DFT results

1. NbW3S7Se [P3m1, No. 156], I dopant on a Se site (I_Se), substitution level 1/4: rev-vdW-DF2 electronic DOS in a window of about ±0.4 eV centered on the Fermi energy 0.184 states/eV per atom
2. PtAg3 [Pm-3m, No. 221], Cu dopant on a Pt site (Cu_Pt), substitution level 1/8: r²SCAN electronic DOS in a window of about ±0.4 eV centered on the Fermi energy 0.260 states/eV per atom